Task: estimate the DFT-PBE result for intermetallic Fe2Pt3Ni3 (P4mm) (remark: doubtful: it includes the strain energy of another functional's geometry).
Answer: formation enthalpy -0.14 eV/atom

Task: estimate the r2SCAN+D3(BJ) result for In2TeSe (P63mc).
Answer: elastic tensor component C13 10.10 GPa, elastic tensor component C33 30.51 GPa, elastic tensor component C44 7.91 GPa and Poisson's ratio (Hill) 0.264

Task: estimate the DFT-PBE result for Ag1 Bi2 Sb1 Sn2 (P-6m2) (remark: doubtful: the k-mesh, or the interpolation on it, may be too coarse).
Answer: density of states within about 0.2 eV of the Fermi energy 0.484 states/eV per atom

In the lab, CaO (Fm-3m) at ambient pressure shows a density of 3.4 g/cm³ (298 K). In the lab, CaO (cF8, Fm-3m) at ambient pressure shows a = 4.8 Å.
Q: What does DFT-r2SCAN give for quicklime (at 9 gigapascals)?
A: The lattice parameter along the a axis is 4.704 angstrom, the crystallographic density D_x is 3.579 g/cm^3, the avg. NN distance r_NN is 2.352 angstrom, the distance from oxygen to the closest atom in its first coordination shell is 2.352 angstrom, the maximum first-shell bond length around oxygen is 2.352 angstrom and the volume strain ε_V is -6.435 %.